First-principles data

At the r2SCAN with HSE06 band edges level, S on Cl's site in RbZn(HSeO3)2Cl (P2/c) shows an unpaired-spin count for q = +1 of 2, an unpaired-spin count for q = 0 of 1 and an unpaired-spin count for q = -1 of 0.00.

At the r2SCAN with HSE06 band edges level, O on Te's site in RuAsTe (P21/c) (remark: further charges may be stable) shows an unpaired-spin count for q = +2 of 0.00, an unpaired-spin count for q = 0 of 0.00 and an unpaired-spin count for q = -1 of 1.

According to r2SCAN+rVV10 with HSE06 band edges, interstitial Cd (Cd_i) in CaAl2Si2-type BaCd2As2 (P-3m1, trigonal) (remark: further charges may be stable) has an unpaired-spin count for q = +2 of 0.00, an unpaired-spin count for q = +1 of 1 and an unpaired-spin count for q = 0 of 0.00.

According to r2SCAN with HSE06 band edges, substitutional F on the O site (FO) in Bi2Si2O7 (C2/m, monoclinic) (site 8j at 0.25 0.15 0.25) (remark: further charges may be stable) has an unpaired-spin count for q = +1 of 0.00 and an unpaired-spin count for q = 0 of 1.